ditantalum boride (Ta2B) (I4/mcm, No. 140)
functional: DFT (PBEsol)
resistivity times mean free path, ρλ (along c): 7.308 10⁻¹⁶ Ω m²